SnGe2Si2C in Cm, #8 was studied in DFT-LDA, where its D(E) averaged from about 0.4 eV below to about 0.4 eV above EF equals 0.178 states/eV per atom.
Within r²SCAN+SOC, BaSrZn2SiSn in P3m1 is found to have a D(E) averaged from about 0.4 eV below to about 0.4 eV above EF of 0.269 states/eV per atom.
Within GGA-PBEsol, a neutral vacant W site (Va_{W}) (site 1 of 5) in W5Mo3 in Pmm2, #25 (32-atom simulation cell) is found to have a D(E) averaged from about 0.4 eV below to about 0.4 eV above EF of 0.550 states/eV per atom.
CoOsF6(11-20) in R-3, #148 (7.8 Å slab) was studied in HISS, where its ionization energy equals 9.0 eV.
Cs2PdTe2 in Pbam, #55 was studied in HISS, where its compression modulus equals 23 GPa.
Within LAK, Si substituting for Pt (site 2 of 2) in D024 TiPt3 in P63/mmc (1 in 24) is found to have a D(E) averaged from about 0.4 eV below to about 0.4 eV above EF of 0.539 states/eV per atom.
Within GGA-PBEsol, CaZnGe(11-20) in P63/mmc, #194 (4.2 Å slab) is found to have a work function of 3.3 eV.
Within r2SCAN meta-GGA, SrRhSn(100) in P4/nmm, #129 (6.7 Å slab) is found to have a specific surface energy of 0.7 J/m2.
The (100) surface of Sr2HfS4 in Pbam (7.3 Å film) was studied in optPBE-vdW, where its ionization energy equals 5.0 eV.
Sn6SiGe3 in Imm2, #44 was studied in r2SCAN meta-GGA, where its average distance d_avg from Ge to the 4 nearest atoms equals 2.606 Å.
Within optB88-vdW, the (010) surface of Ta2WMo2 in Fmm2 (6.8 Å film) (remark: doubtful: it includes the strain energy of another functional's geometry) is found to have a specific surface energy of 3.0 J/m2.
Within SCAN, Pt3AuAs8 in R-3 is found to have a D(E) averaged from about 0.4 eV below to about 0.4 eV above EF of 0.290 states/eV per atom.